Computed values

formula  symmetry  case  method  remark  result
ZnSiO₃  Ibam  vanadium on the Zn site, 1/8 substitution  r²SCAN  -  total spin moment per cell 3 μB; maximum local spin moment 2.079 μB
cobalt nickel oxide (CoNi₄O₈)  C2/m  -  GGA-PBEsol  doubtful: two programs disagree under PBEsol  DOS near EF (about ±0.4 eV) 0.527 states/eV per atom; spin polarisation in the vicinity of the Fermi level -32.30 %
ordered Ba₁.₅Ca₀.₅GeO₄  P3̄m1  H on the O site (H_O) (2-fold site), 1/16 substitution  PBEsol+D3  -  total spin moment per cell 1 μB; maximum local spin moment 0.325 μB
francium gallium sulfide (FrGaS₂)  C2/c  (100) surface, film thickness 10.3 Å  TASK  -  electron affinity 1.07 eV
ordered Mg₀.₃₇₅Cd₀.₆₂₅S₀.₇₅Se₀.₂₅  Cm  neutral vacancy on the Mg sublattice (V_Mg) (next to 3 S and 1 Se), 32-atom supercell  HSE  doubtful: the k-mesh, or the interpolation on it, may be too coarse  calculated largest spacing between adjacent energy levels near the Fermi level 2.439 eV
potassium barium antimonide (KBaSb)  P6₃/mmc  -  HSE  doubtful: it includes the strain energy of another functional's geometry  E_f -0.93 eV per atom
tantalum tin selenide (Ta₂Sn₃Se₁₀)  P3̄m1  neutral Ta-on-Sn antisite defect (Ta_Sn) (site 2 of 2), 45-atom supercell  r2SCAN+D3(BJ)  -  average outward relaxation of the first-neighbor shell around the defect -0.106 Å; maximum change in position of a host atom 0.112 Å
D024 TiPt₃  -  Sn on the Ti site (Sn_Ti) (site 2 of 2), 1/8 substitution  r²SCAN  -  ΔE_sub 2.23 eV